DFT results

| compound | case | theory | remark | energy of the substitutional Ag above the most stable state of Ag there [eV] | energy of the pair of substitutional Ag and a vacancy on Rh sites above the most stable state of Ag there [eV] |
|---|---|---|---|---|---|
| diffusion of Ag along the Rh(111)–α-Al₂O₃(0001) coincidence boundary, Al₂O₃ being Al-terminated | matched at 3:1 surface cells, rotated by 30°, Al2O3 strained by -2.2% and -2.2% | PBEsol | the same calculation in r2SCAN missed its lab check; an idealized interface; the cell's two interfaces act on each other across the thin layer | 0.00 | 0.44 |